First-principles data

Within r²SCAN ΔSCF on r²SCAN+rVV10 geometries, an F atom (in F4Mo; bonded to Mo, and to Hf of the surface) of reacted MoF6 (split into F4Mo (on Hf and O) and 2 × F (on Hf)) on clean m-HfO₂(001) (at a coverage of 0.95/nm²) (remark: its lab check passed, but had no case like this; the surface is metastable, as it has a lower form; other products may be lower) is found to have a binding energy Eb of the fluorine 1s level with respect to the vacuum level of the surface without adsorbates (calibrated to one measured line) of 691.40 eV.